compound	symmetry	method	result
IrRhMo2	Pmm2	DFT (r2SCAN)	reflectivity (450 nm) 63 %; reflectivity (550 nm) 60 %; reflectivity (633 nm) 56 %; reflectivity (650 nm) 56 %
C7H6N2	P2_1	r²SCAN+rVV10 shifted to the HSE06 gap	refractive index at 589 nm for light polarized at 13° to a 1.64; refractive index for 589 nm light polarised parallel to the b-axis 1.93; n (λ = 589 nm, E at 41° to c) 2.15
Ga2Ir3Fe3	Pmmm	DFT (r2SCAN)	average Bader volume per Fe atom 10.4 Å3; average Bader volume per Ir atom 18.2 Å3; average Bader volume per Ga atom 10.4 Å3
Sc2O(TeO3)2	C2/c	DFT (r2SCAN)	number of electrons in occupied 3d states per Sc atom 1.1; band center ε_3d − E_VBM of occupied Sc states -2.99 eV; number of electrons in occupied 5s states per Te atom 1.4; band center ε_5s − E_VBM of occupied Te states -8.04 eV; number of electrons in occupied 5p states per Te atom 1.9; band center ε_5p − E_VBM of occupied Te states -4.30 eV
V2GaTe4	C2/m	r²SCAN+rVV10	single-crystal elastic constant C46 -0.3 GPa
Y3AlGe3	Cmcm	DFT (r2SCAN)	average net Bader charge per Y atom 1.54 e; average net Bader charge per Al atom 0.48 e; average net Bader charge per Ge atom -1.70 e
RbOH·3H2O	P2_1/c	r²SCAN+rVV10	NN O–H separation 0.97 Å; NN Rb–O separation 2.85 Å
ordered CuI0.5Cl1.5	Pm	r²SCAN+rVV10	conduction-band effective mass 9.70 m_e